First-principles data

| Compound | Symmetry | Case | Method | Remark | Result |
|---|---|---|---|---|---|
| RbNbAsO5Cl | P4/nmm | (1 0 0) surface plane, film thickness 6.7 Å | HSE03 | doubtful: it includes the strain energy of another functional's geometry | E_surf 0.35 J m-2 |
| Ta-Co-Cu-Al compound TaCoCuAl | P4mm | (1 1 0) surface plane, film thickness 6.0 Å | PBEsol | - | work function Φ 4.52 eV |
| Ca-La-Al compound Ca3LaAl8 | R3m | neutral V_Ca defect (next to 12 Al, 1 Ca and 3 La), simulation box of 48 atoms | r2SCAN | - | mean outward displacement of first-shell atoms from the defect site -0.024 Å; largest atomic shift in the host crystal 0.190 Å |
| Y4SiGeTe2 | P2/m | As_Te defect (site 1 of 2), site fraction 1/8 | PBEsol | - | substitutional energy 0.58 eV |
| Na2HgBr4 (sodium mercury bromide) | Cmmm | neutral V_Hg defect, simulation box of 28 atoms | PBEsol | - | total magnetization of the cell 2 μ_B; max. atomic spin moment ms 0.172 μ_B |
| Y2HfZrN4 (yttrium hafnium zirconium nitride) | P2/m | - | TM | doubtful | electronic density of states near the Fermi level (within about 0.4 eV) 0.268 states/eV per atom |
| Cu4Ga3AlO8 | P2/m | Cd substituting for Ga (site 2 of 3), 1 in 6 | r²SCAN+D3(BJ) | - | total magnetization of the cell 1 μ_B; max. atomic spin moment ms 0.119 μ_B |
| ScIn2AlN4 | P2/m | Ge substituting for Al, 1 in 4 | LMBJ | - | calculated max. energy gap near EF 0.985 eV; calculated energy separation between the highest filled and lowest empty states 0.000 eV |